First-principles data

1. monoclinic Al₄LaLuO₁₂Sc₂ [C2/m]: optB88-vdW (remark: doubtful: it includes the strain energy of another functional's geometry) mixing energy relative to LaScAl₂O₆ and LuScAl₂O₆ in the P3̄m1 structure -7.798 meV per atom